According to ωB97X-D3(BJ), gaseous TiF4(NH3)⁻ (doublet, anion of: amminetetrafluorotitanium) has a ZPVE of 1.221 eV.

According to ωB97X-D3(BJ), gaseous SnF4(C2H4)⁻ (doublet, anion of: (ethylene)tetrafluorotin) has a ZPVE of 1.598 eV.